Simulation summary

[DFT (r2SCAN)] monoclinic wolframite-type copper tungstate: average QTAIM charge of Cu = 1.32 e, average QTAIM charge of W = 3.09 e, average QTAIM charge of O = -1.10 e
[r2SCAN+U+rVV10] MnNa₂RbBr₆ (P1): average QTAIM charge of Rb = 0.85 e, average QTAIM charge of Na = 0.87 e, average QTAIM charge of Mn = 1.40 e, average QTAIM charge of Br = -0.67 e
[r2SCAN+rVV10] Ba₅Se₄Br (Immm): average QTAIM charge of Ba = 1.37 e, average QTAIM charge of Se = -1.49 e, average QTAIM charge of Br = -0.90 e
[DFT (r2SCAN)] Sn₇Cu₂La₆ (C2/m): average QTAIM charge of La = 1.35 e, average QTAIM charge of Cu = -0.44 e, average QTAIM charge of Sn = -1.03 e
[DFT (r2SCAN)] Pt₅MgP (P4/mmm): average QTAIM charge of Mg = 1.67 e, average QTAIM charge of Pt = -0.40 e, average QTAIM charge of P = 0.32 e
[DFT (r2SCAN)] Zn₁₁Mg₃ (Immm): average QTAIM charge of Mg = 1.58 e, average QTAIM charge of Zn = -0.43 e
[DFT (r2SCAN)] TcNa₂H₉ (P-62m): average QTAIM charge of Na = 0.88 e, average QTAIM charge of Tc = 0.96 e, average QTAIM charge of H = -0.30 e
[DFT (r2SCAN)] Cu₅Se₂S₂ (Cm): average QTAIM charge of Cu = 0.54 e, average QTAIM charge of Se = -0.58 e, average QTAIM charge of S = -0.76 e
[r2SCAN+rVV10] HgKCsS₂ (Cmme): average QTAIM charge of Cs = 0.82 e, average QTAIM charge of K = 0.78 e, average QTAIM charge of Hg = 0.31 e, average QTAIM charge of S = -0.96 e
[DFT (r2SCAN)] NiSrGeSi₂ (I4mm): average QTAIM charge of Sr = 1.34 e, average QTAIM charge of Ni = -0.69 e, average QTAIM charge of Ge = -0.59 e, average QTAIM charge of Si = -0.03 e
[DFT (r2SCAN)] CuAu-ordered CuInS2 (P-4m2): average QTAIM charge of Cu = 0.53 e, average QTAIM charge of In = 1.31 e, average QTAIM charge of S = -0.92 e
[DFT (r2SCAN)] SnNiLa₂N (P2₁/m): average QTAIM charge of La = 1.60 e, average QTAIM charge of Ni = -0.44 e, average QTAIM charge of Sn = -1.09 e, average QTAIM charge of N = -1.67 e
[DFT (r2SCAN)] Ba3SrCa2W2O12 (P1): average QTAIM charge of Ba = 1.60 e, average QTAIM charge of Sr = 1.65 e, average QTAIM charge of Ca = 1.57 e, average QTAIM charge of W = 3.13 e, average QTAIM charge of O = -1.32 e
[r2SCAN+rVV10] CsTlHgS2 (P2/c): average QTAIM charge of Cs = 0.82 e, average QTAIM charge of Tl = 0.46 e, average QTAIM charge of Hg = 0.41 e, average QTAIM charge of S = -0.85 e
[DFT (r2SCAN)] NiLuP (P6₃/mmc): average QTAIM charge of Lu = 1.75 e, average QTAIM charge of Ni = -0.51 e, average QTAIM charge of P = -1.24 e
[r2SCAN+rVV10] InNH₃F₃ (Aem2): average QTAIM charge of In = 2.15 e, average QTAIM charge of N = -1.21 e, average QTAIM charge of H = 0.47 e, average QTAIM charge of F = -0.78 e